DFT results

compound	symmetry	case	method	remark	result
gas-phase electron-impact dissociative ionization TaClBr + e⁻ → Br⁺ + TaCl + 2e⁻	-	-	PBE0-D3(BJ)//ωB97X-D3(BJ)	not checked against measurements; includes a large, rough spin-orbit shift; a ground state's spin is unsure	Eth (thermochemical, 0 K) 16.37 eV
a-InGaZnO4 (low density, 5.53 g/cc)	-	nearest metal to an H on metal at an O vacancy holding one H (charge +1)	HSE06 ΔSCF on r2SCAN geometries	not checked against measurements; a learned potential made the glass; without the cell's charged background, about 0.2 eV higher per unit of positive charge; some sites aren't minima in HSE06; some sites include a lasting rearrangement of the glass	avg. ΔBE(In 3d) (6 In sites, vs. mean In BE of the defect-free film) 0.26 eV; lower end of the range of In 3d binding-energy shifts ΔEb at 6 In sites (zero at the In mean of the film without defects) -0.11 eV; Eb(In 3d, highest of 6 In sites) − Eb(In 3d, defect-free film mean) 0.60 eV
carbon ad-atom on a single freestanding sheet of 2H-phase MoTe2	-	-	HSE06	the same atoms are lower as another defect; not checked against measurements	formation energy when neutral (from graphite) 4.72 eV
neutral complex [TaCl2(OH)3(H2O)] in water	-	octahedral, singlet	ωB97M-V/SMD//B3LYP-D4 with no outer waters	-	HOMO energy -10.153 eV; LUMO eigenvalue (state may have diffuse character) 0.389 eV; Gibbs energy of solvation in a continuum solvent -106.9 kJ mol⁻¹; dipole moment 7.42 D
α-SiO2(0001) (quartz) with 9.7 geminal Si–OH groups per nm²	-	Al atom (bonded to 3 Cl, and to O of the surface) of intact adsorbed AlCl3, coverage 0.70 per nm²	r2SCAN+rVV10	-	shortest Al–Cl bond 2.10 Å; maximum bond distance r_max(Al–Cl) 2.13 Å; d(Al–O_surf) 1.86 Å; height along the surface normal, measured from the adsorbate-free slab's topmost heavy atom 1.9 Å
SiF2I(ads) → SiF2(ads) + I(ads) on NiSi(010) (Ni/Si termination, b < a < c)	-	-	rev-vdW-DF2	not checked against measurements	reaction energy with each species adsorbed separately -0.56 eV
isolated neutral Si–In diatomic system	-	lowest electronic state found, relative to the separate atoms	scalar-relativistic CCSD(T)	not checked against measurements	energy relative to the separated atoms at R = 0.7 Å 461.6 eV; energy relative to the separated atoms at R = 0.8 Å 285.1 eV; energy relative to the separated atoms at R = 0.9 Å 174.7 eV; energy relative to the separated atoms at R = 1 Å 109.0 eV; energy relative to the separated atoms at R = 1.1 Å 69.86 eV; energy relative to the separated atoms at R = 1.2 Å 45.84 eV
the aqueous equilibrium [PtCl3(OH)(H2O)2] ⇌ [PtCl3(OH)2(H2O)]⁻ + H⁺	-	-	ωB97M-V/SMD//B3LYP-D4 with 12 explicit outer waters plus a DLPNO-CCSD(T) correction found without them	the same calculation in ωB97M-V/SMD missed its lab check; the method's mean absolute error on like measurements is 1.9 log units; a species may have a lower form	acid ionization constant (pK_a) at 25 °C 3.2
gas-phase dissociation MgH(OEt) → MgH + OEt	-	-	PBE0-D3(BJ)//ωB97X-D3(BJ)	not checked against measurements; a structure keeps a stray imaginary mode	ΔE_diss(0 K) 3.83 eV
SiH2OC(CH3)(CHC(CH3)(O))* → SiH2* + acac* on Mo(110)	-	acac: acetylacetonate	harmonic transition-state theory on r2SCAN+rVV10//rev-vdW-DF2	the same calculation in rev-vdW-DF2 missed its lab check on barriers	log10 of the rate constant of the forward reaction in s⁻¹ at 200 °C 12.4; log10 of the rate constant of the forward reaction in s⁻¹ at 300 °C 12.5; log10 of the rate constant of the forward reaction in s⁻¹ at 400 °C 12.6; log10(k_rev/s⁻¹) at 300 °C, per site at unit coverages 5.5
an isolated pair of neutral Cd and Sn atoms	-	lowest electronic state found, spin-unrestricted	scalar-relativistic r2SCAN	-	net number of unpaired electrons at 2.6 Å 2
2H-WSe2	P6_3/mmc	substitutional hafnium on the tungsten site (Hf_W)	DD-RSH-CAM	spin-orbit coupling matters here, and is left out; less sure for a partly filled d or f shell; a lower state may be missing	(-/0) acceptor level above the valence band 0.28 eV; (-/0) acceptor level below the conduction band 1.23 eV